orthorhombic Cu₃Rh (space group Cmmm) / r²SCAN / atomic volume: 12.2 A^3/atom
hexagonal CuPt₅ (space group P6̄2m) / r²SCAN / atomic volume: 14.9 A^3/atom
CaScCu2Ge2 (space group P-3m1) / LDA / atomic volume: 17.2 A^3/atom
half-Heusler MgPtSb (space group F4̄3m), under biaxial strain of +1% in the (110) plane / HSE06 / atomic volume: 20.8 A^3/atom
CsCaIrH6 (space group F-43m) / PBEsol / atomic volume: 13.9 A^3/atom
TiNbMoIr (space group F-43m) / PBEsol / atomic volume: 15.4 A^3/atom
Hf2PtS3Se3 (space group P3m1) / r2SCAN+rVV10 / atomic volume: 22.4 A^3/atom
rhombohedral Bi₂Se₆Sr₃ (space group R3̄m), uniaxial strain ε = -0.5% along [11̄00] / rVV10 / atomic volume: 30.6 A^3/atom
cubic O₈TiZn₆ (space group Fm3̄m) / r²SCAN / atomic volume: 10.3 A^3/atom
monoclinic ordered Ge₀.₆₂₅Si₀.₃₇₅ (space group Pm) / GFN1-xTB (tight binding) / atomic volume: 23.4 A^3/atom
TiAg2Au (space group Fmmm) / SevenNet-l3i5 (machine-learned potential) / atomic volume: 17.7 A^3/atom
rhombohedral C₄Ti₄V₃W (space group R3m) / SG4 / atomic volume: 11.9 A^3/atom